| crystal | case | functional | remark | reaction enthalpy at 298 K [eV] |
|---|---|---|---|---|
| reaction MoO2Br2(g) + 2 H2(g) + 2/3 NH3(g) → Mo(s) + 1/3 N2(g) + 2 HBr(g) + 2 H2O(g) | - | ωB97M(2) with measured sublimation enthalpies | the same calculation in ωB97M-V missed its lab check | 0.34 |
| reaction Ru(EtCp)2(g) + CH3OH(g) → Ru(s) + 2 EtCpH(g) + HCHO(g) | EtCpH: 1-ethylcyclopentadiene | ωB97M-V with measured sublimation enthalpies | this method missed its lab check | 1.19 |
| the reaction Rh(EtCp)(cod)(g) + 9/4 (CH3)3CNH2(g) → Rh(s) + 87/8 C2H4(g) + 9/4 HCN(g) | cod: 1,5-cyclooctadiene | ωB97M(2) with measured sublimation enthalpies | the same calculation in ωB97M-V missed its lab check | 11.09 |
| reaction NiCp2(g) + 6 SiH2Cl2(g) → NiSi2(s) + 2 CpH(g) + 4 SiHCl3(g) + 3 H2(g) | - | ωB97M-V with measured sublimation enthalpies and rev-vdW-DF2's formation energy of the solid | this method missed its lab check | -2.29 |